Computed values

r2SCAN meta-GGA gives Ca4CuZn (P4/mmm) a product of resistivity and electron mean free path along the c direction of 14.44 10⁻¹⁶ Ω m².
r2SCAN meta-GGA gives PdInAu2Sn2 (R3m) a product of resistivity and electron mean free path along the c direction of 13.39 10⁻¹⁶ Ω m².
r2SCAN meta-GGA gives Lu2RuAgC (P4/mmm) (on the lattice of La2RuAgC) a product of resistivity and electron mean free path along the c direction of 10.49 10⁻¹⁶ Ω m².
AM05 predicts that rock-salt TiC (Fm-3m) (-0.75% uniaxial strain along [001]) has a product of resistivity and electron mean free path along the c direction of 24.29 10⁻¹⁶ Ω m², an E_strain of 0.901 meV/atom and a stress along the uniaxial loading direction (positive for tension) of -3.909 GPa.
r2SCAN meta-GGA predicts that LaZn2Al2 (P4/mmm) has a product of resistivity and electron mean free path along the c direction of 25.65 10⁻¹⁶ Ω m².
DFT (PBEsol) predicts that Mg3Hf2Ru (P4/mmm) has a product of resistivity and electron mean free path along the c direction of 23.32 10⁻¹⁶ Ω m².
r2SCAN meta-GGA predicts that YRu2GaSi (I4mm) has a product of resistivity and electron mean free path along the c direction of 112.2 10⁻¹⁶ Ω m².
DFT (PBEsol) gives anti-CdI2-type Ta2C a product of resistivity and electron mean free path along the c direction of 19.89 10⁻¹⁶ Ω m².
r2SCAN meta-GGA gives PdAuSn (I4mm) a product of resistivity and electron mean free path along the c direction of 11.15 10⁻¹⁶ Ω m².
r2SCAN meta-GGA predicts that CaOs2As2 (I4/mmm) has a product of resistivity and electron mean free path along the c direction of 14.91 10⁻¹⁶ Ω m².
r2SCAN meta-GGA gives La2NiCuC (P4/mmm) a product of resistivity and electron mean free path along the c direction of 7.473 10⁻¹⁶ Ω m².
r2SCAN meta-GGA gives CuSc2ZrO (P4/mmm) a product of resistivity and electron mean free path along the c direction of 11.53 10⁻¹⁶ Ω m².
r2SCAN meta-GGA predicts that BaZn2Si2 (P-3m1) has a product of resistivity and electron mean free path along the c direction of 16.70 10⁻¹⁶ Ω m².
r2SCAN meta-GGA gives TaIrNi (P63/mmc) a product of resistivity and electron mean free path along the c direction of 16.82 10⁻¹⁶ Ω m².
DFT (PBEsol) predicts that SiSn (P3m1) has a product of resistivity and electron mean free path along the c direction of 154.2 10⁻¹⁶ Ω m².
r2SCAN meta-GGA gives SrPt2SiAl (I-4m2) a product of resistivity and electron mean free path along the c direction of 32.25 10⁻¹⁶ Ω m².